Computed values

tetragonal Nb<sub>2</sub>Se in P4/ncc, no. 130 by r2SCAN+rVV10 -> formation energy -0.61 eV per atom
cubic TiPtSi in F-43m, no. 216 by DFT (PBEsol) -> formation energy -0.98 eV per atom
trigonal RbSr<sub>2</sub>NF<sub>2</sub> in P-3m1, no. 164 by r2SCAN+rVV10 -> formation energy -2.38 eV per atom
zinc blende GaP by r2SCAN+rVV10 -> formation energy -0.52 eV per atom [expt.: formation enthalpy = -102.5 kJ/mol (cubic, 298 K)]
triclinic MnSc<sub>14</sub>HfO<sub>24</sub> in P-1, no. 2 by r2SCAN meta-GGA -> formation energy -3.75 eV per atom
orthorhombic InBrF<sub>2</sub> in C222<sub>1</sub>, no. 20 by r2SCAN meta-GGA -> formation energy -2.17 eV per atom
orthorhombic PdZrO<sub>4</sub> in Cmmm, no. 65 by r2SCAN meta-GGA -> formation energy -2.01 eV per atom
orthorhombic CuNi<sub>3</sub>As<sub>8</sub>O<sub>16</sub> in C222, no. 21 by r2SCAN meta-GGA -> formation energy -1.23 eV per atom